Computed values

With ωB97M-V//ωB97X-D3(BJ), we obtain for the reaction MoH(CO)$_{2}$⁺(g) → MoH(CO)(g) + CO⁺(g) (remark: not checked against measurements; a ground state's spin is unsure) an energy change on dissociation at 0 K of 8.45 eV.
With ωB97M-V//ωB97X-D3(BJ), we obtain for the gas-phase dissociation MoF5(SMe)⁺ → MoF4(SMe) + F⁺ (remark: not checked against measurements) an energy change on dissociation at 0 K of 10.81 eV.
With ωB97M-V//ωB97X-D3(BJ), we obtain for the gas-phase dissociation n-C3F7OCF=CF2⁺ → CF3CFCF2OCFCF2 + F⁺ (parent molecule: perfluoro(propyl vinyl ether)) (remark: not checked against measurements) an energy change on dissociation at 0 K of 13.05 eV.
With ωB97M-V//ωB97X-D3(BJ), we obtain for the gas-phase dissociation AsH2Ph⁺ → AsH2 + Ph⁺ (remark: not checked against measurements) an energy change on dissociation at 0 K of 2.72 eV.
With ωB97M-V//ωB97X-D3(BJ), we obtain for the gas-phase dissociation SnH2(thf)⁺ (in loosely held pieces) → SnH2 + THF⁺ (thf: tetrahydrofuran) (remark: not checked against measurements) an energy change on dissociation at 0 K of 3.25 eV.
With ωB97M-V//ωB97X-D3(BJ), we obtain for CrBr$_{2}$⁺ → Br⁺ + CrBr in the gas phase (remark: not checked against measurements) an energy change on dissociation at 0 K of 5.23 eV.
Calculations on the gas-phase dissociation CHFBrI⁻ (in loosely held pieces) → CHFBr + I⁻ with ωB97M-V//ωB97X-D3(BJ) (remark: not checked against measurements) yield an energy change on dissociation at 0 K of 0.42 eV.
With ωB97M-V//ωB97X-D3(BJ), we obtain for Br atom loss from gas-phase SiClBr$_{2}$I⁻ to give SiClBrI⁻ (remark: not checked against measurements) an energy change on dissociation at 0 K of 1.91 eV.
Calculations on SnH$_{3}$I⁺ → H⁺ + SnH$_{2}$I in the gas phase with ωB97M-V//ωB97X-D3(BJ) (remark: not checked against measurements) yield an energy change on dissociation at 0 K of 7.44 eV.
Calculations on the gas-phase dissociation SeH(NEtMe)⁻ (in loosely held pieces) → SeH⁻ + NEtMe with ωB97M-V//ωB97X-D3(BJ) (remark: not checked against measurements) yield an energy change on dissociation at 0 K of 0.37 eV.
Calculations on H atom loss from gas-phase SiHClI$_{2}$⁻ to give SiClI$_{2}$⁻ with ωB97M-V//ωB97X-D3(BJ) (remark: not checked against measurements) yield an energy change on dissociation at 0 K of 1.68 eV.
With ωB97M-V//ωB97X-D3(BJ), we obtain for Cl atom loss from gas-phase LaCl$_{3}$(C$_{2}$H$_{4}$)⁻ to give LaCl$_{2}$(C$_{2}$H$_{4}$)⁻ (remark: not checked against measurements) an energy change on dissociation at 0 K of 4.90 eV.
Calculations on the gas-phase dissociation AlH2(SMe)⁻ → AlH(SMe)⁻ + H with ωB97M-V//ωB97X-D3(BJ) (remark: not checked against measurements) yield an energy change on dissociation at 0 K of 2.33 eV.
Calculations on the gas-phase dissociation SiH2I2⁻ → SiH2I + I⁻ with ωB97M-V//ωB97X-D3(BJ) (remark: not checked against measurements) yield an energy change on dissociation at 0 K of 1.24 eV.
With ωB97M-V//ωB97X-D3(BJ), we obtain for the gas-phase dissociation GaHCl⁻ → GaCl⁻ + H (remark: not checked against measurements) an energy change on dissociation at 0 K of 2.75 eV.
Calculations on the gas-phase reaction Ta(SH)⁺ → Ta + SH⁺ with ωB97M-V//ωB97X-D3(BJ) (remark: not checked against measurements; an atom's spin-orbit lowering may be too small) yield an energy change on dissociation at 0 K of 6.32 eV.
Calculations on the unimolecular decomposition CoH(CO)$_{3}$⁻ → CO + CoH(CO)$_{2}$⁻ in vacuum with ωB97M-V//ωB97X-D3(BJ) (remark: not checked against measurements; unsure, as CCSD(T) disagrees; the double hybrid and the other functionals disagree) yield an energy change on dissociation at 0 K of 1.51 eV.
Calculations on the gas-phase dissociation AsMe2(NHMe)⁺ → AsMe(NHMe) + CH3⁺ with ωB97M-V//ωB97X-D3(BJ) (remark: not checked against measurements) yield an energy change on dissociation at 0 K of 4.77 eV.
Calculations on the gas-phase dissociation SMe⁻ → CH3 + S⁻ (parent molecule: methanethiyl radical) with ωB97M-V//ωB97X-D3(BJ) (remark: not checked against measurements) yield an energy change on dissociation at 0 K of 2.85 eV.
Calculations on the gas-phase dissociation Ru(allyl)Cl(CO)⁻ → Ru(allyl)(CO)⁻ + Cl with ωB97M-V//ωB97X-D3(BJ) (remark: not checked against measurements; a ground state's spin is unsure) yield an energy change on dissociation at 0 K of 4.78 eV.
Calculations on the gas-phase dissociation IrCp(CO)(N2)⁻ (in loosely held pieces) → IrCp(CO)⁻ + N2 with ωB97M-V//ωB97X-D3(BJ) (remark: not checked against measurements) yield an energy change on dissociation at 0 K of 0.06 eV.
With ωB97M-V//ωB97X-D3(BJ), we obtain for PbOCl₂⁺ → PbCl₂⁺ + O (gas phase) (remark: not checked against measurements) an energy change on dissociation at 0 K of 0.98 eV.
Calculations on the gas-phase dissociation Rh(allyl)(CO)2⁺ → Rh(allyl)(CO) + CO⁺ with ωB97M-V//ωB97X-D3(BJ) (remark: not checked against measurements) yield an energy change on dissociation at 0 K of 8.30 eV.
With ωB97M-V//ωB97X-D3(BJ), we obtain for the gas-phase dissociation Ga(allyl)Me2⁺ → GaMe2 + allyl⁺ (remark: not checked against measurements) an energy change on dissociation at 0 K of 3.03 eV.